First-principles data

Task: estimate the DFT (r2SCAN) result for a (001)-oriented surface of Al4GaCu7 in P-1 (19.0 Å slab).
Answer: specific surface energy 1.1 J m⁻²

Task: estimate the PET-MAD-S 1.6 (machine-learned potential) result for the (010) surface of ZnGePAs in Cc (11.8 Å film).
Answer: specific surface energy 0.8 J m⁻²

Q: What does r2SCAN+D3(BJ) give for a (001)-oriented surface of RhCa2F8 in C2/m (8.5 Å slab)?
A: The specific surface energy is 0.6 J m⁻².

Task: estimate the PET-OMat-S (machine-learned potential) result for a (110)-oriented surface of TlKCl2 in Fm-3m (8.0 Å slab).
Answer: specific surface energy 0.1 J m⁻²

Task: estimate the PET-MAD-S 1.6 (machine-learned potential) result for a (100)-oriented surface of VTi2Si2Ge in Cmmm (10.6 Å slab).
Answer: specific surface energy 1.5 J m⁻²

Q: What does r2SCAN+rVV10 give for a (110)-oriented surface of WNbO4 in I4_1md (9.8 Å slab)?
A: The specific surface energy is 1.6 J m⁻².

Q: What does DFT (r2SCAN) give for a (110)-oriented surface of Zn4IrY5 in P4/mmm (4.9 Å slab)?
A: The specific surface energy is 1.2 J m⁻².

Task: estimate the DFT (PBEsol) result for a (010)-oriented surface of Co3Mo2Si4 in Imm2 (5.8 Å slab).
Answer: specific surface energy 2.7 J m⁻²

Task: estimate the DFT (r2SCAN) result for a (110)-oriented surface of Ni2Ti3 in P4/mmm (8.4 Å slab).
Answer: specific surface energy 1.7 J m⁻²

Task: estimate the PET-MAD-S 1.6 (machine-learned potential) result for the (010) surface of AgTeI in C2/m (4.2 Å film).
Answer: specific surface energy 0.3 J m⁻²

Q: What does DFT (r2SCAN) give for a (101)-oriented surface of Cu4Ag5 in I4/mmm (11.3 Å slab)?
A: The specific surface energy is 1.2 J m⁻².

Task: estimate the HISS result for a (10-11)-oriented surface of Ag2CaLi2As2 in R-3m (3.7 Å slab) (remark: doubtful: it includes the strain energy of another functional's geometry).
Answer: specific surface energy 0.9 J m⁻²

Q: What does MACE-MPA-0 (machine-learned potential) give for a (110)-oriented surface of Fe2NbTi3 in P4/mmm (8.3 Å slab)?
A: The specific surface energy is 2.1 J m⁻².

Task: estimate the DFT (LDA) result for the (100) surface of Ag7Al in I4/mmm (4.0 Å film) (remark: doubtful: it includes the strain energy of another functional's geometry).
Answer: specific surface energy 1.4 J m⁻²

Task: estimate the DFT (PBEsol) result for a (110)-oriented surface of NiRuTi2Sb2 in I-42d (4.2 Å slab).
Answer: specific surface energy 1.7 J m⁻²

Q: What does optB86b-vdW give for a (110)-oriented surface of PtVHf2 in P4/mmm (6.9 Å slab) (remark: doubtful: it includes the strain energy of another functional's geometry)?
A: The specific surface energy is 2.2 J m⁻².